At the PBEsol on HSE06 geometries level, Be on Si's site next to P on C's site in 4H-SiC in P63mc (4H polytype, charge 0, spin 1/2, on the hexagonal site of Si and the quasi-cubic site of C, about C1 symmetry, nucleus: C with 4 Si at 1.88 to 1.90 Å, 3.27 Å from the atom with the most spin) shows a ¹³C Fermi contact term a of 3.86 MHz, a ¹³C anisotropic hyperfine parameter b (A∥ = a + 2b) of 3.62 MHz and an atomic spin population (Voronoi partitioning) of 0.033 electrons.

At the PBEsol on HSE06 geometries level, Pd at a substitutional site in cubic diamond (C) (charge 0, spin 1, about C3v symmetry, nucleus: C with 4 C at 1.51 to 1.56 Å and 1 Pd at 2.49 Å, 2.49 Å from the atom with the most spin, mean of 3 alike) shows a ¹³C Fermi contact term a of -4.49 MHz, a ¹³C anisotropic hyperfine parameter b (A∥ = a + 2b) of 0.40 MHz and an atomic spin population (Voronoi partitioning) of 0.001 electrons.